{"compound": "tungsten titanium oxide (WTiO4)", "space_group": "Pmma, #51", "system": "(100) surface plane, slab thickness = 3.9 Å", "method": "DFT-PBEsol", "near-Fermi-level density of states (DOS, window half-width ≈ 0.2 eV) [states/eV per atom]": 0.195}